First-principles data

HfTi2ZrO8 (space group Amm2) | AM05 (remark: doubtful: the cell and its end members may not have kept one structure) | ΔH_mix relative to Hf3ZrO8 (Amm2) and Ti3ZrO8 (Amm2) 45.34 meV atom⁻¹